First-principles data

Within r²SCAN, a Ga atom (neighbours O at 1.85, 1.89, 1.97 and 2.18 Å; H at 1.67 Å; nearest metal In at 3.05 Å; 1.67 Å from the defect) at an O vacancy holding one H (charge +1; as H on metal; the missing O was bonded to 1 In, 1 Ga and 1 Zn; nearest metals Ga at 1.7 Å, In at 2.0 Å, Zn at 3.2 Å, Ga at 3.2 Å and In at 3.7 Å) in non-crystalline In–Ga–Zn oxide with [In]:[Ga]:[Zn] = 3:2:1 (remark: such values missed their lab check; a learned potential made the glass; includes a lasting rearrangement of the glass) is found to have a gallium-71 quadrupolar coupling C_Q of 13.0 MHz and a quadrupolar asymmetry parameter η_Q of 0.76.
Within r²SCAN, a Ga atom (bonded to 4 O; 2.52 Å from the defect) at an O vacancy holding one H (charge -1; as H on metal; the missing O was bonded to 3 In and 1 Zn; nearest metals In at 1.8 Å, In at 2.1 Å, Zn at 2.2 Å, In at 2.3 Å and Ga at 3.2 Å) in amorphous In-Ga-Zn oxide (In:Ga:Zn = 2:1:1) (remark: such values missed their lab check; a learned potential made the glass; it may ionize in a larger cell; metals trap two of the electrons, and in HSE06 such forms are almost never as stable as charge +1) is found to have a gallium-71 quadrupolar coupling C_Q of 16.6 MHz and a quadrupolar asymmetry parameter η_Q of 0.36.
A Ga atom (bonded to 4 O; 3.90 Å from the defect) at interstitial H (charge -1; as H on metal; nearest metals Ga at 1.7 Å, Ga at 1.8 Å, Ga at 2.8 Å, Ga at 3.0 Å and Ga at 3.6 Å) in non-crystalline Ga-Zn oxide of metal composition Ga:Zn = 5:1 was studied in LAK on r²SCAN geometries (remark: such values missed their lab check; a learned potential made the glass; usually not the lowest form at this charge; includes a lasting rearrangement of the glass), where its gallium-71 quadrupolar coupling C_Q equals 25.8 MHz.
Within LAK on r²SCAN geometries, a Ga atom (bonded to 4 O; 2.92 Å from the defect) at an O vacancy holding two H (charge 0; as two H on metals; the missing O was bonded to 3 Ga; nearest metals Ga at 2.1 Å, Ga at 2.3 Å, Ga at 2.9 Å, Zn at 3.0 Å and Ga at 3.2 Å) in non-crystalline In–Ga–Zn oxide with [In]:[Ga]:[Zn] = 1:4:1 (remark: such values missed their lab check; a learned potential made the glass; includes a lasting rearrangement of the glass) is found to have a gallium-71 quadrupolar coupling C_Q of -17.0 MHz.
A Ga atom (bonded to 4 O; 3.38 Å from the defect) at interstitial H (charge +1; as a hydroxyl; nearest metals Ga at 2.5 Å, In at 2.6 Å, Ga at 2.7 Å, In at 2.9 Å and Ga at 2.9 Å) in amorphous In-Ga-Zn oxide (In:Ga:Zn = 2:3:1) was studied in LAK on r²SCAN geometries (remark: such values missed their lab check; a learned potential made the glass; the sign means little, as η is near 1), where its gallium-71 quadrupolar coupling C_Q equals 12.6 MHz.
A Ga atom (bonded to 4 O at 1.83 to 1.86 Å) in non-crystalline Ga-Zn oxide of metal composition Ga:Zn = 1:1 (defect-free, quenched sample 7) was studied in HSE06 on r²SCAN geometries (remark: such values missed their lab check; a learned potential made the glass), where its gallium-71 quadrupolar coupling C_Q equals -8.3 MHz.
Within LAK on r²SCAN geometries, a Ga atom (bonded to 4 O; 3.44 Å from the defect) at an O vacancy holding one H (charge -1; as H on metal; the missing O was bonded to 2 In and 1 Ga; nearest metals In at 1.6 Å, Ga at 1.8 Å, In at 2.5 Å, Ga at 3.1 Å and Ga at 3.3 Å) in non-crystalline In-Ga oxide of metal composition In:Ga = 1:2 (remark: such values missed their lab check; a learned potential made the glass; metals trap two of the electrons, and in HSE06 such forms are almost never as stable as charge +1) is found to have a gallium-71 quadrupolar coupling C_Q of 17.2 MHz.
A Ga atom (bonded to 6 O at 1.86 to 2.21 Å) in non-crystalline In-Ga oxide of metal composition In:Ga = 1:1 (defect-free, quenched sample 6) was studied in HSE06 on r²SCAN geometries (remark: such values missed their lab check; a learned potential made the glass), where its gallium-71 quadrupolar coupling C_Q equals -22.9 MHz.
Within r²SCAN, a Ga atom (bonded to 5 O; 3.80 Å from the defect) at interstitial H (charge -1; as H on metal; nearest metals Ga at 1.5 Å, Ga at 2.4 Å, Ga at 3.1 Å, Ga at 3.2 Å and Ga at 3.3 Å) in amorphous Ga2O3 (remark: such values missed their lab check; a learned potential made the glass; usually not the lowest form at this charge) is found to have a gallium-71 quadrupolar coupling C_Q of -14.8 MHz and a quadrupolar asymmetry parameter η_Q of 0.43.
Within LAK on r²SCAN geometries, a Ga atom (bonded to 4 O; 3.18 Å from the defect) at an O vacancy (charge +2; the missing O was bonded to 1 In, 1 Ga and 2 Zn; nearest metals Zn at 1.5 Å, Ga at 2.3 Å, In at 2.4 Å, Ga at 3.2 Å and Zn at 3.3 Å) in low-density a-InGaZnO4 model with ρ = 5.53 g·cm⁻³ (remark: such values missed their lab check; a learned potential made the glass) is found to have a gallium-71 quadrupolar coupling C_Q of -12.9 MHz.
A Ga atom (bonded to 4 O and 1 H; to 4 O without the defect; 1.92 Å from the defect) at an O vacancy holding two H (charge +2; as one H on metal and a hydroxyl; the missing O was bonded to 2 Ga and 1 Zn; nearest metals Ga at 1.9 Å, Ga at 1.9 Å, Ga at 2.9 Å, Zn at 3.0 Å and Zn at 3.3 Å) in non-crystalline Ga-Zn oxide of metal composition Ga:Zn = 1:2 was studied in HSE06 on r²SCAN geometries (remark: such values missed their lab check; a learned potential made the glass), where its gallium-71 quadrupolar coupling C_Q equals -8.5 MHz.
Within r²SCAN, a Ga atom (bonded to 4 O at 1.81 to 1.92 Å) in amorphous In-Ga oxide (In:Ga = 1:5) (defect-free, quenched sample 3) (remark: such values missed their lab check; a learned potential made the glass) is found to have a gallium-71 quadrupolar coupling C_Q of -18.5 MHz and a quadrupolar asymmetry parameter η_Q of 0.82.